HSE06 gives TaNb3Ni2Si4 (Cm, No. 8) an electronic density of states near the Fermi level (within about 0.2 eV) of 0.173 states/eV per atom.